First-principles data

| compound | symmetry | case | functional | vacuum work function [eV] |
|---|---|---|---|---|
| (111) La4B2N5 surface | C2/m, no. 12 | - | r2SCAN meta-GGA | 2.30 |
| (013) ThNi3B surface | Imma, no. 74 | NM calculation | r²SCAN+rVV10 | 4.07 |